Simulation summary

Formula, Symmetry, Case, Theory, Remark, Defect formation enthalpy ΔHf [eV]
monoclinic MgV2O6, "C2/m, No. 12", "neutral Vac(V), 27-atom simulation cell, with respect to the elemental phases", LDA, doubtful: it includes the strain energy of another functional's geometry, 11.49
orthorhombic ordered Ge0.875Si0.125, "Cmm2, No. 35", "neutral O(i), 32-atom supercell, Ge-rich conditions", GGA-PBE, doubtful: it includes the strain energy of another functional's geometry, -1.91